{"formula": "MgO6Si2Sn", "case": "freestanding sheet", "xc": "r2SCAN", "remark": "doubtful", "conduction band minimum below the vacuum level [eV]": 0.6}
{"formula": "BSe", "case": "sheet, two layers, parallel, Se over Se", "xc": "mBEEF", "conduction band minimum below the vacuum level [eV]": 3.0}
{"formula": "AsGaSiTe", "case": "freestanding sheet, double layer, interlayer rotation 180°, Te at the Si top site", "xc": "PBEsol+D3(BJ)", "remark": "doubtful", "conduction band minimum below the vacuum level [eV]": 4.6}
{"formula": "PSi", "case": "freestanding sheet, two monolayers stacked with a 180° twist, phosphorus over hollow sites", "xc": "r2SCAN", "conduction band minimum below the vacuum level [eV]": 4.5}
{"formula": "BrLuO", "case": "freestanding sheet, double layer, interlayer rotation 180°, Br at the O top site", "xc": "vdW-DF-C09", "conduction band minimum below the vacuum level [eV]": 3.4}
{"formula": "HNbS2", "case": "freestanding sheet", "xc": "LDA", "conduction band minimum below the vacuum level [eV]": 4.5}
{"formula": "S2SnZn", "case": "freestanding sheet", "xc": "r2SCAN", "remark": "doubtful", "conduction band minimum below the vacuum level [eV]": 3.2}
{"formula": "SeTe2", "case": "freestanding sheet", "xc": "mTASK", "remark": "doubtful", "conduction band minimum below the vacuum level [eV]": 4.4}
{"formula": "Mg2Ga2S5", "case": "sheet", "xc": "HSE06+D3", "conduction band minimum below the vacuum level [eV]": 3.5}
{"formula": "Ga2Mn2Se5", "case": "freestanding sheet", "xc": "r2SCAN", "remark": "not the ground state", "conduction band minimum below the vacuum level [eV]": 4.1}
{"formula": "Bi2Po2S", "case": "freestanding sheet", "xc": "PBEsol+D3", "conduction band minimum below the vacuum level [eV]": 4.3}
{"formula": "GeP", "case": "freestanding sheet, bilayer, parallel stacking, P over Ge", "xc": "HSE06+D3", "conduction band minimum below the vacuum level [eV]": 4.3}
{"formula": "SnAt2", "case": "sheet, two layers, parallel, At over At", "xc": "LDA", "conduction band minimum below the vacuum level [eV]": 4.1}
{"formula": "Ag2BrI", "case": "freestanding sheet", "xc": "SCAN", "remark": "doubtful", "conduction band minimum below the vacuum level [eV]": 4.3}
{"formula": "SrH2S2", "case": "sheet", "xc": "LDA", "conduction band minimum below the vacuum level [eV]": 1.6}
{"formula": "WSTe", "case": "sheet, two layers, turned 180°, S over W", "xc": "rev-vdW-DF2", "remark": "doubtful", "conduction band minimum below the vacuum level [eV]": 3.3}
{"formula": "S2Si", "case": "freestanding sheet, bilayer, 180° twist, S above subsurface S", "xc": "HSE12s", "conduction band minimum below the vacuum level [eV]": 4.8}
{"formula": "PbAt2", "case": "sheet, two layers, parallel, At over a deeper At", "xc": "LDA", "conduction band minimum below the vacuum level [eV]": 4.3}
{"formula": "In2SSe", "case": "freestanding sheet, bilayer, parallel stacking, S over In", "xc": "r2SCAN+D3(BJ)", "remark": "doubtful", "conduction band minimum below the vacuum level [eV]": 4.3}
{"formula": "HfSSe", "case": "sheet, two layers, parallel, Se over S", "xc": "PBE0@PBE", "remark": "doubtful", "conduction band minimum below the vacuum level [eV]": 4.3}
{"formula": "HISeZr", "case": "freestanding sheet", "xc": "r2SCAN+D3(BJ)", "remark": "doubtful", "conduction band minimum below the vacuum level [eV]": 2.6}
{"formula": "GaSe", "case": "freestanding sheet, bilayer, 180° twist, Se above subsurface Se", "xc": "rev-vdW-DF2", "conduction band minimum below the vacuum level [eV]": 4.4}
{"formula": "Sc2Se3", "case": "freestanding sheet, bilayer, 180° twist, Se above subsurface Se", "xc": "WC", "conduction band minimum below the vacuum level [eV]": 4.9}